DFT results

[HSE06] alpha-HgS, (10-10) face, 8.3 Å film: conduction band minimum below the vacuum level = 4.29 eV